Calculated properties

gas-phase reaction Os(PF3)4 → Os(PF3)3 + PF3 / a collision-limit estimate on CCSD(T)//PBE0-D3(BJ) (remark: not checked against measurements; a ground state's spin is unsure) / log10 k_∞ (s⁻¹), upper bound, 200 °C: -3.9 / log10 k_∞ (s⁻¹), upper bound, 300 °C: 0.2 / log10 k_∞ (s⁻¹), upper bound, 400 °C: 3.1
surface-fluorinated bixbyite In2O3(111) (F coverage: 3.4 atoms/nm²), ligand transfer F* + Al(CH3)3 → CH3* + AlF(CH3)2, which hands CH3 to a top In atom (originally bonded to 3 O and 3 F), surface area of 1.78 nm² per cell / r2SCAN+rVV10 (remark: not checked against measurements) / initial-state adsorption energy E_ads (negative values indicate binding): -1.78 eV / ΔE_r from isolated reactants to desorbed products: -0.09 eV / reaction energy before product desorption, relative to the separated reactants: -2.64 eV / desorption energy of the gaseous reaction product: 2.55 eV
isolated neutral Mg–Zn diatomic system, lowest potential curve found, separated-atom asymptote set to zero / scalar-relativistic Hartree-Fock (remark: not checked against measurements) / V(r = 1.1 Å): 38.84 eV / V(r = 1.2 Å): 26.61 eV / V(r = 1.3 Å): 18.93 eV / V(r = 1.4 Å): 13.89 eV / V(r = 1.5 Å): 10.41 eV / V(r = 1.6 Å): 7.936 eV
the first transition state in the aqueous cleavage of the Ge-H bond of Ge(SiH3)(OH)2-H (a cluster model of SiGe) by F⁻, 3 further explicit waters, etchant at 1 mol/L, associative path; at this point: Ge-F forms / ωB97M-V/SMD//B3LYP-D4 / bond order (Wiberg) of the Ge–H linkage to the departing fragment: 0.91 / IAO charge on the central Ge atom: 1.02 e / leaving-hydrogen IAO charge: -0.11 e / Wiberg bond order of the Ge–F bond being formed: 0.12
isolated neutral Ni–Os diatomic system, energetically lowest electronic state obtained / scalar-relativistic r2SCAN / energy of the next electron configuration found above the lowest at 1.2 Å separation: 0.40 eV / energy of the next electron configuration found above the lowest at 1.3 Å separation: 0.38 eV / energy of the next electron configuration found above the lowest at 1.4 Å separation: 0.02 eV / energy of the next electron configuration found above the lowest at 1.5 Å separation: 0.41 eV / energy of the next electron configuration found above the lowest at 1.6 Å separation: 0.60 eV / energy of the next electron configuration found above the lowest at 1.8 Å separation: 0.36 eV
4H-carborundum, Ir at an interstitial site (Ir_i), N↑ − N↓ equivalent to 1 μB at q = +2 and 0 μB at q = +1, higher-lying local minimum at q = +2 / HSE06 hybrid DFT (remark: one charge is never the lowest (negative U)) / ε(2+/1+) − E_v: 0.29 eV / E_c − ε(2+/1+): 2.85 eV
a free-standing (110) film of 12 cation layers cut from polar orthorhombic (Pca21) ZrO2, polar axis c, bare / PBEsol on r2SCAN+rVV10 geometries (remark: not checked against measurements) / E_surf (mean of both faces): 1.5 J/m² / total energy relative to the bulk m-phase (P21/c): 348.0 meV per cation / parent bulk phase energy with the monoclinic (P21/c) bulk set to zero: 52.3 meV per cation / magnitude of the vacuum potential step across the slab: 0.01 eV
gaseous Zn(allyl)Cl⁺, doublet, cation of: (allyl)chlorozinc / ωB97X-D3(BJ) / Zn partial atomic charge (Hirshfeld): 0.68 e / Hirshfeld charge of the allyl group: 0.51 e / Cl partial atomic charge (Hirshfeld): -0.19 e / spin population (Hirshfeld) of the zinc atom: 0.10 / Hirshfeld spin population on the allyl ligand: 0.89 / spin population (Hirshfeld) of the chlorine atom: 0.02